Li-Sc co-doped wurtzite ZnO with 8.33% Li and 8.33% Sc on the cation sites, 0 GPa, Zn₄₀Li₄Sc₄O₄₈ quasirandom supercell, single configuration, one polar domain; HSE06 hybrid DFT (remark: not checked against measurements); elastic constant C11: 192 GPa; elastic constant C12: 109 GPa; elastic constant C13: 90 GPa; elastic constant C33: 159 GPa; elastic constant C44: 42 GPa
germanium-doped Hf₀.₅Zr₀.₅O₂, antipolar orthorhombic phase (Pbca), dopant concentration 3.12% of cation sites, zero stress, one Zr₁₆Hf₁₅GeO₆₄ special quasirandom structure (SQS); DFT (PBEsol) (remark: not checked against measurements); shortest edge of the pseudocubic cell: 5.002 Å; middle edge of the pseudocubic cell: 5.052 Å; longest edge of the pseudocubic cell: 5.220 Å
single Ga atom on free-standing graphene with a three-atom vacancy, TS for passing through the sheet; r2SCAN+rVV10 (remark: the path didn't fully converge); distance from the sheet's mid-plane: 1.27 Å; Bader charge of Ga: 0.77 e; shortest Ga-C distance: 2.02 Å; deformation energy of the sheet: 0.67 eV
amorphous InGaZnO₄ with a low mass density of 5.24 g cm⁻³, In atom (neighbours O at 2.13, 2.15, 2.15, 2.21 and 2.37 Å; nearest metal Ga at 3.00 Å; 5.47 Å from the defect) at an O vacancy holding one H (charge 0; as H on metal; the missing O was bonded to 2 Ga and 1 Zn; nearest metals Ga at 1.7 Å, Ga at 1.8 Å, Zn at 3.1 Å, Zn at 3.4 Å and In at 3.8 Å); LAK on r2SCAN geometries (remark: not checked against measurements; a learned potential made the glass; the isotropic part lacks core polarization; this form is never the stable one in HSE06); isotropic ¹¹⁵In hyperfine coupling: 24.6 MHz; principal ¹¹⁵In hyperfine value (smallest in size): 24.3 MHz; principal ¹¹⁵In hyperfine value (middle in size): 24.5 MHz; principal ¹¹⁵In hyperfine value (largest in size): 25.0 MHz